First-principles data

InAl7N8 (space group Cm), Na on Al's site, an ordered alloy, on the 2a site with 4 N neighbours at a mean 1.91 Å by HSE06 -> distance from the Na atom to its nearest neighbour, N (charge 0) 2.21 Å, displacement of the Na atom from the lattice site (charge 0) 0.03 Å
gas-phase proton-transfer reaction NbHF<sub>4</sub> + H<sub>2</sub> → NbH<sub>2</sub>F<sub>3</sub> + HF by PW6B95-D3(BJ)//ωB97X-D3(BJ) (remark: the same calculation in ωB97M-V missed its lab check on activation energies; the saddle lies below the separated products) -> activation enthalpy at 298 K (from separated reactants, singlet path) 148.1 kJ/mol
In-Ga-O in the amorphous phase (In:Ga at. ratio 1:2), Ga atom (bonded to 5 O; 3.52 Å from the defect) at interstitial H (charge -1; as H on metal; nearest metals In at 1.8 Å, Ga at 1.9 Å, Ga at 2.6 Å, In at 2.7 Å and Ga at 3.2 Å) by r2SCAN (remark: not checked against measurements; a learned potential made the glass; usually not the lowest form at this charge; without the cell's charged background, about 0.2 eV higher per unit of positive charge; with the core hole its sign may differ) -> initial-state Ga 1s binding-energy shift (relative to its element's mean in the defect-free film) -0.20 eV, initial-state Ga 1s binding-energy shift (relative to the same atom without the defect) -0.07 eV
MgZn<sub>3</sub>Se<sub>4</sub> (space group #215), Sb on the Se site, an ordered alloy by r2SCAN -> Bader charge of the Sb atom (defect charge +4) 0.70 e, Bader charge of the Sb atom (defect charge +3) 0.43 e, Bader charge of the Sb atom (defect charge 0) -0.58 e, Bader charge of the Sb atom (defect charge -1) -0.90 e